First-principles data

## Co3IrSb4P4 (P1)
SCAN results
remark: doubtful: it includes the strain energy of another functional's geometry
ΔE_mix vs. P21/c IrSbP and P21/c CoSbP: 11.92 meV/atom